First-principles data

PBEsol predicts that Cd at the Ag position in chalcopyrite AgAlSe2 (1 in 10) has a substitution energy of 0.60 eV.
PBEsol predicts that Sb at the Sn position in GeMn3Sn2 [P6/mmm] (1 in 12) has a substitution energy of -0.01 eV.
r2SCAN+rVV10 gives Cd at the Zn position (next to 8 Sc and 6 Zn) in FeSc5Zn4 [P4/mmm] (1 in 16) a substitution energy of 0.32 eV.
MACE-MPA-0 (machine-learned potential) predicts that Bi at the S position (site 3 of 3) in Cu2S4SnZn [Pmn21] (1 in 16) has a substitution energy of 1.85 eV.
SevenNet-l3i5 (machine-learned potential) predicts that Pb at the Ti position in HfN4Ti4 [I4/m] (1 in 16) has a substitution energy of 6.12 eV.
r²SCAN gives Ge at the In position in Ba5InPt2 [Fmmm] (1 in 4) a substitution energy of -0.24 eV.
r2SCAN+SOC predicts that Se at the P position (site 1 of 2) in Ir2LaO2P2Y [P4mm] (1 in 8) has a substitution energy of 1.03 eV.
rVV10 predicts that Sb at the Se position (site 2 of 3) in Ga3InSe3Te [P3m1] (1 in 12) has a substitution energy of 1.33 eV.
PBEsol predicts that Se at the Te position (next to 6 Te) in PbTe3 [P4/nmm] (1 in 24) (remark: doubtful) has a substitution energy of 0.12 eV.
HSE06+D3(BJ) gives In at the Ti position in ordered Zr0.5Ti0.5Se2 [P2/m] (1 in 4) (remark: doubtful: it includes the strain energy of another functional's geometry) a substitution energy of 3.15 eV.
rev-vdW-DF2 predicts that As at the Se position (site 4 of 4) in 4Ha-NbSe2 (1 in 24) has a substitution energy of 1.56 eV.
HSE06 predicts that Pb at the Nb position (5-fold site) in γ-N3Nb4 (1 in 20) has a substitution energy of 6.09 eV.
PBEsol gives Be at the Al position (next to 4 As) in Al3As3InSb [Pm] (1 in 12) a substitution energy of 1.01 eV.
SevenNet-l3i5 (machine-learned potential) gives Zn substituting for Cd in Y2CdGe2 [P4/mbm] (1 in 6) a substitution energy of 0.16 eV.
r²SCAN predicts that Zr at the Ba position in rhombohedral Ba2BiO6Ta (1 in 6) has a substitution energy of 1.53 eV.
GAM gives Zn at the Mg position (site 2 of 3) in Ba2GaMg4Sn3 [C222] (1 in 12) (remark: doubtful: it includes the strain energy of another functional's geometry) a substitution energy of 0.18 eV.